DFT results

r2SCAN and HSE06 run on CuS3O9 (Cc, #9) finished: strongest infrared line = 1146 cm-1, strongest infrared line's intensity = 1402 km/mol, total infrared intensity = 8139 km/mol, highest polar longitudinal frequency = 1380 cm-1
r2SCAN run on 4H-ZnSe, for T = 300 K finished: cubic forces at classical thermal displacements percent of harmonic = 21, four phonon percent of heat carrying phonons scattering = 15, tunnelling percent of conductivity = 1